First-principles data

[PBEsol] CdHg5Te6 (P3m1), -1.6% uniaxial strain along [0001]: atomic volume = 34.2 Å³ per atom
[PBEsol] AlAsS3Se (P1): atomic volume = 24.1 Å³ per atom